Calculated properties

Cs3Ba2USe6 in C2/m by r2SCAN+rVV10 shifted to the HSE06 gap → refractive index at 589 nm (perpendicular to the ab plane) 2.31, refractive index at 589 nm (along b) 2.38, refractive index at 589 nm (along a) 2.39